Calculated properties

Q: What does MACE-MPA-0 (machine-learned potential) give for Ba2Ag2Bi2Se3S3 (Pm)?
A: The bulk modulus is 35 GPa.

Task: estimate the EAM (force field) result for Cu3Au4 (#139) (remark: doubtful: it relaxed to a cell whose proportions differ from the given one's by over 8%).
Answer: bulk modulus 145 GPa

Q: What does DFT-PBEsol give for Pb2BO3Br (P321)?
A: The bulk modulus is 33 GPa.

Task: estimate the PET-OMat-S (machine-learned potential) result for Pb3MgSe2Te2 (#160).
Answer: bulk modulus 40 GPa

Q: What does MACE-MPA-0 (machine-learned potential) give for CsTiI3 (P63/mmc)?
A: The bulk modulus is 15 GPa.

Task: estimate the MACE-MPA-0 (machine-learned potential) result for Al4In2PSb5 (#8).
Answer: bulk modulus 50 GPa

Task: estimate the DFT-PBEsol result for CaAgTeF (P4/nmm).
Answer: bulk modulus 60 GPa

Q: What does DFT-r2SCAN give for MgYRh2Sn2 (P-3m1)?
A: The bulk modulus is 98 GPa.

Task: estimate the DFT-r2SCAN result for Rb2AgCoCl6 (P-3m1).
Answer: bulk modulus 13 GPa

Task: estimate the DFT-HSE06 result for CuBiO2 (#166).
Answer: bulk modulus 109 GPa

Q: What does DFT-r2SCAN give for CV2 (#164)?
A: The bulk modulus is 238 GPa.

Task: estimate the DFT-r2SCAN result for PtCr (#51) (with the lattice vectors of VPt).
Answer: bulk modulus 212 GPa

Task: estimate the PET-OMat-S (machine-learned potential) result for Lu6In2N (Fm-3m).
Answer: bulk modulus 68 GPa

Task: estimate the DFT-PBEsol result for PtHgF6 (R-3).
Answer: bulk modulus 32 GPa

Q: What does MACE-MPA-0 (machine-learned potential) give for Ga2Co4TaMg (#123)?
A: The bulk modulus is 163 GPa.

Task: estimate the DFT-r2SCAN result for CuRuTaMg (#216).
Answer: bulk modulus 173 GPa

Q: What does DFT-PBEsol give for PbCuSc (#186)?
A: The bulk modulus is 86 GPa.

Task: estimate the DFT-PBEsol result for ZnAu3La4 (#25).
Answer: bulk modulus 65 GPa

Q: What does PET-OMat-S (machine-learned potential) give for Ga6BP6Sb (#160)?
A: The bulk modulus is 73 GPa.

Q: What does PET-OMAD-S (machine-learned potential) give for Ru2SrS6 (#162)?
A: The bulk modulus is 94 GPa.

Q: What does PET-OMat-S (machine-learned potential) give for Ga2Ru4MnMg (#71)?
A: The bulk modulus is 178 GPa.

Q: What does MACE-MPA-0 (machine-learned potential) give for CuNiCo (#129)?
A: The bulk modulus is 188 GPa.

Q: What does DFT-r2SCAN give for Ni2GeSe4 (#227)?
A: The bulk modulus is 78 GPa.

Task: estimate the DFT (LDA) result for IrAgS2 (#164) (remark: doubtful: it relaxed to a cell whose proportions differ from the given one's by over 8%).
Answer: bulk modulus 132 GPa